When Co on Hf's site in HfO2 (Pca21) is calculated with DFT-r2SCAN (remark: this charge state isn't settled), the Bader charge of the Co atom (defect charge +3) is 1.69 e, the Bader charge of the Co atom (defect charge +2) is 1.70 e, the Bader charge of the Co atom (defect charge +1) is 1.74 e, the Bader charge of the Co atom (defect charge 0) is 1.67 e, the Bader charge of the Co atom (defect charge -1) is 1.69 e and the Bader charge of the Co atom (defect charge -2) is 1.40 e. We ran DFT-r2SCAN on cobalt incorporated on the zinc sublattice in cubic Zn4SeS3 (P-43m) (chemically ordered alloy) and found that its Bader charge of the Co atom (defect charge +1) is 1.03 e, its Bader charge of the Co atom (defect charge 0) is 0.94 e and its Bader charge of the Co atom (defect charge -1) is 0.62 e. We ran r2SCAN+rVV10 on cobalt at an interstitial site in monoclinic arsenic triselenide (As2Se3) (C2/m) (remark: this charge state isn't settled) and found that its Bader charge of the Co atom (defect charge +2) is 0.57 e and its Bader charge of the Co atom (defect charge -1) is 0.48 e. We ran r2SCAN+rVV10 on Co on Cd's site in zinc-blende CdTe (F-43m) and found that its Bader charge of the Co atom (defect charge 0) is 0.63 e and its Bader charge of the Co atom (defect charge -1) is 0.39 e.